First-principles data

| Compound | Space group | System | Theory | Remark | Result |
|---|---|---|---|---|---|
| MgCd5S2Te4 | P1 | - | r2SCAN | - | lattice constant a 4.448 Å; lattice constant b 7.733 Å; lattice constant c 11.81 Å |
| hafnium molybdenum nitride Hf5MoN6 | P-62m | - | PBEsol | - | lowest optical phonon at the zone centre (negative if imaginary) 124.8 cm⁻¹ |
| yttrium scandium indium nitride YSc3In2N6 | C2 | neutral Sc monovacancy (site 2 of 3), 36-atom cell, from the pure elements | r2SCAN | - | defect formation energy 9.55 eV |
| CaRhGeSi2 | I4mm | (100) surface, 6.2 Å film | r2SCAN | - | work function 3.97 eV |
| Ca-Y-Cu compound CaY2Cu6 | P6/mmm | (10-10) surface, 6.3 Å film | r2SCAN | - | mean distance to the nearest neighbour 2.590 Å; distance between the film's outermost nuclei 4.216 Å; shortest distance between two atoms 2.419 Å |
| CrGe2F6 | P-1 | 2D slab, 2 layers | BEEF-vdW | doubtful | mean electron mass 4.56 m_e |
| Ti4SnC2Se | P-6m2 | Ti-site Mo (site 1 of 2), 1 in 16 | SevenNet-l3i5 (machine-learned potential) | - | substitution energy 1.68 eV |
| CdZnO2 | I-42d | Cu substituting for Zn, 1 in 8 | r2SCAN+D4 | doubtful: the run may have ended in a false, metastable or unconverged electronic or spin state | substitution energy 2.71 eV |